DFT results

compound  space group  theory  bulk modulus B0 [GPa]
cubic LiZn  Pm-3m  DFT-PBE  35
SnSi5C6  P3m1  PET-OMat-S (machine-learned potential)  183
cubic Ba4HfSn3O12  Im-3m  SevenNet-0 (machine-learned potential)  143
rhombohedral Sc6InN7  R-3m  PET-OMat-S (machine-learned potential)  191